Computed values

| Formula | Symmetry | System | Theory | Remark | Result |
|---|---|---|---|---|---|
| hexagonal IrAl$_3$ | P6$_3$/mmc, no. 194 | free-standing [2$\bar{1}$$\bar{1}$0] nanowire (d = 0.95 nm), 20 atoms/cell, cell formula Al$_{15}$Ir$_5$ | r2SCAN | another spin state competes | Fermi-level DOS per atom 0.392 states/(eV atom) |
| cubic ZrN | Fm$\bar{3}$m, no. 225 | S randomly substituted for N, 12.0 defects per 100 lattice sites, i.e. 24% of the N sublattice | LDA on PBEsol geometries | - | Fermi-level DOS per atom 0.37 states/(eV atom) |
| cubic TaN | Fm$\bar{3}$m, no. 225 | free-standing [110] nanowire (d = 0.42 nm), 4 atoms/cell, cell formula Ta$_2$N$_2$ | r2SCAN | magnetic here, unlike the bulk, perhaps spuriously; another spin state competes; another spin state is nearly tied, and may conduct very differently | Fermi-level DOS per atom 0.275 states/(eV atom) |
| cubic Ta | Im$\bar{3}$m, no. 229 | Zn randomly substituted for Ta, defect-to-lattice-site ratio 6.0:100 | r²SCAN on PBEsol geometries | - | Fermi-level DOS per atom 1.1 states/(eV atom) |
| Ru | P63/mmc | randomly placed W atoms on Ru sites, 12.0 per 100 lattice sites | r²SCAN on PBEsol geometries | - | Fermi-level DOS per atom 0.74 states/(eV atom) |
| MoSi2 | I4/mmm | free-standing 2.27 nm thick (110) film, 10 atomic layers | PBEsol + non-self-consistent spin-orbit coupling on rescaled r²SCAN geometries | - | Fermi-level DOS per atom 0.283 states/(eV atom) |
| cubic AlRu | Pm$\bar{3}$m, no. 221 | chemical (antisite) disorder, S = 0.75, where S = 1 is full order and S = 0 a random alloy, magnetic moments started ferromagnetic | PBEsol | - | Fermi-level DOS per atom 0.53 states/(eV atom); energy per atom relative to the perfect crystal 0.127 eV per atom |
| PtAl2 | Fm-3m | free-standing 0.49 nm thick (100) film, 3 atomic layers, both faces Al-terminated | r2SCAN | - | Fermi-level DOS per atom 0.295 states/(eV atom) |